formula; space group; observed; theory; result
Ca₂CsCl₅; Immm, No. 71; -; r2SCAN+rVV10 shifted to the HSE06 gap; "refractive index extrapolated to infinite wavelength 1.70; electronic dielectric constant 2.91; n at 589 nm 1.73; static electronic birefringence 0.012; birefringence Δn at 589 nm 0.013; νd 49"
NpMnSrO₅; P1̄, No. 2; -; r2SCAN+U shifted to the HSE06 gap; "refractive index extrapolated to infinite wavelength 2.16; electronic dielectric constant 4.65; n at 589 nm 2.33; static electronic birefringence 0.179; birefringence Δn at 589 nm 0.247; optical absorption edge at 1 μm⁻¹ (direct transitions only) 2.42 eV"
Ga₂CaP₂; P6₃/mmc, No. 194; -; r2SCAN shifted to the HSE06 gap; "refractive index extrapolated to infinite wavelength 3.19; electronic dielectric constant 10.2; n at 589 nm 3.71; static electronic birefringence 0.107; birefringence Δn at 589 nm 0.364; optical absorption edge at 1 μm⁻¹ (direct transitions only) 1.82 eV"
KSeF₆; R3̄m, No. 166; -; r2SCAN shifted to the HSE06 gap; "refractive index extrapolated to infinite wavelength 1.62; electronic dielectric constant 2.61; n at 589 nm 0.91; static electronic birefringence 0.061; birefringence Δn at 589 nm 0.655; optical absorption edge at 1 μm⁻¹ (direct transitions only) 1.77 eV"
Np₂LaBa₃O₉; Cm, No. 8; -; r2SCAN shifted to the HSE06 gap; "refractive index extrapolated to infinite wavelength 2.01; electronic dielectric constant 4.05; n at 589 nm 2.08; static electronic birefringence 0.046; birefringence Δn at 589 nm 0.081; νd 14"
CaTiO₃ (calcium titanium trioxide); R3̄, No. 148; CaTiO3 (perovskite, Pnma): refractive index = 2.38 (at 589 nm, single value), electronic permittivity = 6.3, size of the birefringence = 0.017 (at 589 nm); r2SCAN shifted to the HSE06 gap; "refractive index extrapolated to infinite wavelength 2.03; electronic dielectric constant 4.13; n at 589 nm 2.08; static electronic birefringence 0.121; birefringence Δn at 589 nm 0.135; νd 31"
UPa₃K₄O₁₂; Im3̄m, No. 229; -; r2SCAN shifted to the HSE06 gap; "refractive index extrapolated to infinite wavelength 1.89; electronic dielectric constant 3.59; n at 589 nm 1.93; νd 41; optical absorption edge at 1 μm⁻¹ (direct transitions only) 6.15 eV; calculated absorption edge offset above Eg 2.13 eV"
Ag₂SrF₄; C2/m, No. 12; -; r2SCAN shifted to the HSE06 gap; "refractive index extrapolated to infinite wavelength 1.59; electronic dielectric constant 2.52; n at 589 nm 1.61; static electronic birefringence 0.058; birefringence Δn at 589 nm 0.069; νd 32"
SeOF₂ (seleninyl difluoride); P2₁, No. 4; -; r2SCAN+rVV10 shifted to the HSE06 gap; "refractive index extrapolated to infinite wavelength 1.80; electronic dielectric constant 3.24; n at 589 nm 1.83; static electronic birefringence 0.025; birefringence Δn at 589 nm 0.029; νd 36"
Ag₃PTe₄; Pmn2₁, No. 31; -; r2SCAN+rVV10 shifted to the HSE06 gap; "refractive index extrapolated to infinite wavelength 3.38; electronic dielectric constant 11.4; n at 589 nm 3.29; static electronic birefringence 0.117; birefringence Δn at 589 nm 0.501; optical absorption edge at 1 μm⁻¹ (direct transitions only) 0.69 eV"
CaO (burnt lime); P6₃/mmc, No. 194; "CaO (Fm-3m): refractive index = 1.837 (single crystal, at 589 nm, 298 K); CaO (rock-salt, Fm-3m): electronic permittivity = 3.3"; r2SCAN shifted to the HSE06 gap; "refractive index extrapolated to infinite wavelength 1.83; electronic dielectric constant 3.34; n at 589 nm 1.86; static electronic birefringence 0.003; birefringence Δn at 589 nm 0.004; νd 42"
Bi₂GeO₅; C2/c, No. 15; -; r2SCAN shifted to the HSE06 gap; "refractive index extrapolated to infinite wavelength 2.15; electronic dielectric constant 4.61; n at 589 nm 2.22; static electronic birefringence 0.034; birefringence Δn at 589 nm 0.044; νd 21"
Rb₂U₂O₇ (rubidium diuranate); P2₁/c, No. 14; -; r2SCAN shifted to the HSE06 gap; "refractive index extrapolated to infinite wavelength 1.91; electronic dielectric constant 3.64; n at 589 nm 1.96; static electronic birefringence 0.073; birefringence Δn at 589 nm 0.055; νd 23"
Cr₂MgGe₄O₁₂; C2, No. 5; -; r2SCAN+U shifted to the HSE06 gap; "refractive index extrapolated to infinite wavelength 1.82; electronic dielectric constant 3.31; n at 589 nm 1.85; static electronic birefringence 0.018; birefringence Δn at 589 nm 0.020; νd 42"
K₂HgN₂O₆; C2/m, No. 12; -; r2SCAN shifted to the HSE06 gap; "refractive index extrapolated to infinite wavelength 1.62; electronic dielectric constant 2.61; n at 589 nm 1.65; static electronic birefringence 0.217; birefringence Δn at 589 nm 0.244; νd 23"
Tl2NiPd3Se6; P-3m1; -; r2SCAN shifted to the HSE06 gap; "refractive index extrapolated to infinite wavelength 4.77; electronic dielectric constant 22.8; n at 589 nm 4.14; static electronic birefringence 0.116; birefringence Δn at 589 nm 0.280; optical absorption edge at 1 μm⁻¹ (direct transitions only) 0.55 eV"
Er2O2S; P-3m1; -; r2SCAN shifted to the HSE06 gap; "refractive index extrapolated to infinite wavelength 2.15; electronic dielectric constant 4.64; n at 589 nm 2.21; static electronic birefringence 0.002; birefringence Δn at 589 nm 0.001; νd 31"
PbCdSe₂O₈; R3̄, No. 148; -; r2SCAN shifted to the HSE06 gap; "refractive index extrapolated to infinite wavelength 1.92; electronic dielectric constant 3.67; n at 589 nm 1.95; static electronic birefringence 0.034; birefringence Δn at 589 nm 0.037; νd 38"
NaPb2InCl8; P2/m; -; r2SCAN+rVV10 shifted to the HSE06 gap; "refractive index extrapolated to infinite wavelength 1.91; electronic dielectric constant 3.66; n at 589 nm 1.97; static electronic birefringence 0.022; birefringence Δn at 589 nm 0.024; νd 21"
YSr₂SbO₆; P2₁/c, No. 14; -; r2SCAN shifted to the HSE06 gap; "refractive index extrapolated to infinite wavelength 1.87; electronic dielectric constant 3.49; n at 589 nm 1.89; static electronic birefringence 0.010; birefringence Δn at 589 nm 0.010; νd 48"
AlGaCdSe₃S; P1, No. 1; -; r2SCAN+rVV10 shifted to the HSE06 gap; "refractive index extrapolated to infinite wavelength 2.41; electronic dielectric constant 5.83; n at 589 nm 2.55; static electronic birefringence 0.031; birefringence Δn at 589 nm 0.033; νd 13"
C₁₁H₁₇NO₂; P2₁, No. 4; -; r2SCAN+rVV10 shifted to the HSE06 gap; "refractive index extrapolated to infinite wavelength 1.68; electronic dielectric constant 2.81; n at 589 nm 1.70; static electronic birefringence 0.141; birefringence Δn at 589 nm 0.157; νd 34"
UAgF₆; P4₂/mcm, No. 132; -; r2SCAN+U shifted to the HSE06 gap; "refractive index extrapolated to infinite wavelength 1.67; electronic dielectric constant 2.80; n at 589 nm 1.71; static electronic birefringence 0.036; birefringence Δn at 589 nm 0.042; νd 20"
ZnHfS₃O₁₂; R3c, No. 161; -; r2SCAN shifted to the HSE06 gap; "refractive index extrapolated to infinite wavelength 1.60; electronic dielectric constant 2.55; n at 589 nm 1.61; static electronic birefringence 0.004; birefringence Δn at 589 nm 0.004; νd 60"
DyPm₂Rb₃O₆; C2/m, No. 12; -; r2SCAN shifted to the HSE06 gap; "refractive index extrapolated to infinite wavelength 1.85; electronic dielectric constant 3.41; n at 589 nm 1.88; static electronic birefringence 0.075; birefringence Δn at 589 nm 0.081; νd 38"
BaPdSe₂O₆; C2/c, No. 15; -; r2SCAN shifted to the HSE06 gap; "refractive index extrapolated to infinite wavelength 1.88; electronic dielectric constant 3.53; n at 589 nm 1.92; static electronic birefringence 0.210; birefringence Δn at 589 nm 0.236; νd 29"
Sc₃MnAg₃S₈; R3̄m, No. 166; -; r2SCAN shifted to the HSE06 gap; "refractive index extrapolated to infinite wavelength 2.99; electronic dielectric constant 8.93; n at 589 nm 3.26; static electronic birefringence 0.109; birefringence Δn at 589 nm 0.114; optical absorption edge at 1 μm⁻¹ (direct transitions only) 0.95 eV"
InFe₂Br₆Cl₂; P1, No. 1; -; r2SCAN+U+rVV10 shifted to the HSE06 gap; "refractive index extrapolated to infinite wavelength 1.98; electronic dielectric constant 3.93; n at 589 nm 2.15; static electronic birefringence 0.034; birefringence Δn at 589 nm 0.090; optical absorption edge at 1 μm⁻¹ (direct transitions only) 1.59 eV"
AmFr₅O₆; C2/m, No. 12; -; r2SCAN shifted to the HSE06 gap; "refractive index extrapolated to infinite wavelength 1.99; electronic dielectric constant 3.95; n at 589 nm 1.90; static electronic birefringence 0.024; birefringence Δn at 589 nm 0.305; optical absorption edge at 1 μm⁻¹ (direct transitions only) 1.98 eV"
Sr₅P₄; Cmce, No. 64; -; r2SCAN+rVV10 shifted to the HSE06 gap; "refractive index extrapolated to infinite wavelength 2.70; electronic dielectric constant 7.27; n at 589 nm 3.15; static electronic birefringence 0.035; birefringence Δn at 589 nm 0.132; optical absorption edge at 1 μm⁻¹ (direct transitions only) 1.96 eV"
Sr₂NAt; R3̄m, No. 166; -; r2SCAN+rVV10 shifted to the HSE06 gap; "refractive index extrapolated to infinite wavelength 2.33; electronic dielectric constant 5.42; n at 589 nm 2.52; static electronic birefringence 0.055; birefringence Δn at 589 nm 0.058; optical absorption edge at 1 μm⁻¹ (direct transitions only) 2.61 eV"
IrLaF₆; P3̄1c, No. 163; -; r2SCAN shifted to the HSE06 gap + SOC; "refractive index extrapolated to infinite wavelength 1.60; electronic dielectric constant 2.55; n at 589 nm 1.61; static electronic birefringence 0.025; birefringence Δn at 589 nm 0.027; νd 54"